{"formula": "tetragonal Ta4Nb4Pd", "sg": "I4/mmm, No. 139", "xc": "r²SCAN", "bare Drude plasma energy [eV]": 5.08, "unscreened plasma energy (minimum over polarisation directions) [eV]": 4.69, "energy of the lowest plasmon mode [eV]": 13.61, "quasi-static Q_LSPR (−ε1/ε2) at 633 nm": 0.38, "solar absorptivity of the opaque material [%]": 33, "T_vis of a 10 nm film [%]": 20}
{"formula": "Cu4Au3Zn2", "sg": "P-1", "xc": "r²SCAN", "bare Drude plasma energy [eV]": 8.10, "unscreened plasma energy (minimum over polarisation directions) [eV]": 7.56, "quasi-static Q_LSPR (−ε1/ε2) at 633 nm": 3.0, "solar absorptivity of the opaque material [%]": 19, "T_vis of a 10 nm film [%]": 48, "hyperbolic bandwidth [eV]": 0.00}
{"formula": "tetragonal Ti3ZnIn2", "sg": "P4/mmm, No. 123", "xc": "r²SCAN", "bare Drude plasma energy [eV]": 3.68, "unscreened plasma energy (minimum over polarisation directions) [eV]": 1.63, "energy of the lowest plasmon mode [eV]": 14.12, "solar absorptivity of the opaque material [%]": 46, "T_vis of a 10 nm film [%]": 26, "hyperbolic bandwidth [eV]": 0.00}
{"formula": "Y6AuIn5", "sg": "Cmmm", "xc": "r²SCAN", "bare Drude plasma energy [eV]": 2.92, "unscreened plasma energy (minimum over polarisation directions) [eV]": 2.86, "energy of the lowest plasmon mode [eV]": 12.24, "quasi-static Q_LSPR (−ε1/ε2) at 633 nm": 0.10, "solar absorptivity of the opaque material [%]": 42, "T_vis of a 10 nm film [%]": 22}